Sc₂PtZn [P4/mmm] | r2SCAN | per-atom electron population of the occupied Sc(3d) states: 2.0 | band center ε_3d − E_F of occupied Sc states: -2.20 eV | per-atom electron population of the occupied Pt(5d) states: 9.0 | band center ε_5d − E_F of occupied Pt states: -3.74 eV | per-atom electron population of the occupied Zn(3d) states: 9.9 | band center ε_3d − E_F of occupied Zn states: -7.38 eV
Sr₂Ag₅Ga₃ [P4̄m2] | r2SCAN | Sr 4d projected DOS at the Fermi level (states/eV per Sr atom): 0.30 | Ag 4d projected DOS at the Fermi level (states/eV per Ag atom): 0.038 | Ga 4s projected DOS at the Fermi level (states/eV per Ga atom): 0.038 | Ga 4p projected DOS at the Fermi level (states/eV per Ga atom): 0.33
VP₂O₇ [Fdd2] | r²SCAN+U | hole effective mass along the b axis: 47 m_e
TbScSb [P4/nmm] | r²SCAN+rVV10 | DOS at the Fermi level: 0.65 per eV per atom
Ag₅BiS₅ [C2/m] | r2SCAN | absorption cross section per unit volume of a small sphere in water from 400 to 700 nm: 12 μm²/μm³ | absorption cross section per unit volume of a small sphere in water from 700 to 1350 nm: 14 μm²/μm³
SrAu₃Sn₃ [Pmmn] | r2SCAN | cell volume per atom: 24.1 Å³ per atom
Ti4NiSi [P4/mcc] | r2SCAN | ħω_p: 1.98 eV | root mean square (RMS) electron velocity on the Fermi surface: 1.69 ×10⁵ m/s | product of electrical resistivity ρ and carrier mean free path λ: 23.2 ×10⁻¹⁶ Ω m² | ħω_p,min: 1.88 eV | maximum Drude plasma frequency: 2.16 eV | resistivity scaling figure of merit ρλ for the best axis: 19.4 ×10⁻¹⁶ Ω m²
ScPt₂Ga [I4/mmm] | r2SCAN | per-atom electron population of the occupied Sc(3d) states: 1.9 | band center ε_3d − E_F of occupied Sc states: -3.32 eV | per-atom electron population of the occupied Pt(5d) states: 8.9 | band center ε_5d − E_F of occupied Pt states: -4.17 eV | per-atom electron population of the occupied Ga(4s) states: 1.2 | band center ε_4s − E_F of occupied Ga states: -7.52 eV